Task: estimate the r²SCAN result for TaRuCo2 (I4/mmm).
Answer: density of states within about 0.2 eV of the Fermi level 0.724 states/eV per atom and mean Fermi velocity 3.310 10⁵ m/s

Q: What does GGA-PBEsol give for TiCoSi (P-62m) (-4.5% biaxial strain in the (10-10) plane, other dimensions held)?
A: The density of states within about 0.2 eV of the Fermi level is 0.728 states/eV per atom, the energy relative to the unstrained cell is 90.05 meV/atom and the mean in-plane stress, positive in tension is -26.93 GPa.

Q: What does HSE12s+SOC give for Ti2AuNiCu2In2 (P-4m2)?
A: The density of states within about 0.2 eV of the Fermi level is 0.239 states/eV per atom.

Q: What does GGA-PBEsol give for Y3IrZn2 (P4/mmm)?
A: The density of states within about 0.2 eV of the Fermi level is 0.711 states/eV per atom.

Task: estimate the SCAN+rVV10 result for NbSn2S2Se4 (P3m1) ((0001) plane strained biaxially by +1.2%).
Answer: density of states within about 0.2 eV of the Fermi level 0.590 states/eV per atom, energy relative to the unstrained cell 3.448 meV/atom and mean in-plane stress, positive in tension 1.403 GPa

Task: estimate the TPSS result for NiAg4Al5 (P3m1).
Answer: density of states within about 0.2 eV of the Fermi level 0.366 states/eV per atom

Task: estimate the optB88-vdW result for In7Te (Fm-3m) (remark: doubtful: the k-mesh, or the interpolation on it, may be too coarse).
Answer: density of states within about 0.2 eV of the Fermi level 0.382 states/eV per atom

Q: What does DFT-LDA give for Ti2Ta5 (I4/mmm)?
A: The density of states within about 0.2 eV of the Fermi level is 1.706 states/eV per atom.

Task: estimate the optB88-vdW result for PdPtNi4B2 (Amm2) ((001) plane strained biaxially by +1.6%, remaining dimensions unchanged).
Answer: density of states within about 0.2 eV of the Fermi level 0.655 states/eV per atom

Q: What does r²SCAN give for PtAuIn3 (P2/m)?
A: The density of states within about 0.2 eV of the Fermi level is 0.297 states/eV per atom.

Task: estimate the r²SCAN result for LuHfN2 (R-3m).
Answer: density of states within about 0.2 eV of the Fermi level 0.207 states/eV per atom and mean Fermi velocity 9.356 10⁵ m/s

Q: What does GGA-PBEsol give for Mg6NiGa2 (P-62m) (remark: doubtful)?
A: The density of states within about 0.2 eV of the Fermi level is 0.366 states/eV per atom.

Task: estimate the DFT-LDA result for Mn5Ru (P-62m).
Answer: density of states within about 0.2 eV of the Fermi level 1.242 states/eV per atom

Q: What does r²SCAN give for iron monotelluride (Fm-3m) (at the lattice parameters of GaTe)?
A: The density of states within about 0.2 eV of the Fermi level is 2.506 states/eV per atom, the mean Fermi velocity is 1.352 10⁵ m/s, the spin polarisation near the Fermi level is -83.37 % and the largest spin moment on one atom is 3.424 μB.
In experiments on unstrained FeTe (P4/nmm), the ordered moment is 2 μB (for Fe).

Task: estimate the r²SCAN result for Au2InGa4 (C2/m).
Answer: density of states within about 0.2 eV of the Fermi level 0.302 states/eV per atom

Q: What does HSE give for CdScRhPt (F-43m)?
A: The density of states within about 0.2 eV of the Fermi level is 0.433 states/eV per atom, the mean Fermi velocity is 4.593 10⁵ m/s, the elastic constant C11 is 143.8 GPa, the elastic constant C12 is 160.1 GPa and the elastic constant C44 is 82.25 GPa.

Q: What does SG4 give for Mg3Pt4Al (I4/mmm)?
A: The density of states within about 0.2 eV of the Fermi level is 0.197 states/eV per atom.

Task: estimate the GAM result for Sc3Cu4 (I4/mmm) (+0.8% biaxial strain in the (001) plane).
Answer: density of states within about 0.2 eV of the Fermi level 0.837 states/eV per atom, spin polarisation near the Fermi level 14.72 % and largest spin moment on one atom 0.150 μB

Task: estimate the r2SCAN+SOC result for MgTaCo2 (Fm-3m).
Answer: density of states within about 0.2 eV of the Fermi level 0.357 states/eV per atom, largest spin moment on one atom 0.851 μB and largest orbital moment on one atom, in size 0.031 μB

Task: estimate the HSE result for Li5AgCu (Imm2) (remark: doubtful: it relaxed to a cell whose proportions differ from the given one's by over 8%).
Answer: density of states within about 0.2 eV of the Fermi level 0.305 states/eV per atom

Task: estimate the LAK result for NiAuPd3Al (P-6m2) (at the lattice parameters of NiAuPd3In).
Answer: density of states within about 0.2 eV of the Fermi level 0.420 states/eV per atom

Q: What does mBEEF give for EuZnGa2 (Cmcm)?
A: The density of states within about 0.2 eV of the Fermi level is 0.468 states/eV per atom, the spin polarisation near the Fermi level is 44.53 % and the largest spin moment on one atom is 6.710 μB.

Q: What does WC give for InBi (P-6m2) (+2% uniaxial strain along [0001], other dimensions held) (remark: doubtful: the k-mesh, or the interpolation on it, may be too coarse)?
A: The density of states within about 0.2 eV of the Fermi level is 0.545 states/eV per atom.

Task: estimate the r2SCAN+rVV10 result for NiAg4 (Immm).
Answer: density of states within about 0.2 eV of the Fermi level 0.465 states/eV per atom